Calculated properties

compound; symmetry; theory; μ_orb of As (spins ∥ [1 −1 1]) [μB]; μ_orb of Ru (spins ∥ [110]) [μB]; μ_orb of As (spins ∥ [110]) [μB]
RuMn2As; F-43m; r2SCAN with spin–orbit coupling; -0.002; 0.008; 0.000